Simulation summary

BaAgBi (P63/mmc, No. 194); DFT (PBEsol) (remark: without LO-TO splitting); highest zone-center phonon frequency: 129 cm-1
BeOsSn (I4mm, No. 107); N12 (remark: without LO-TO splitting); highest zone-center phonon frequency: 460 cm-1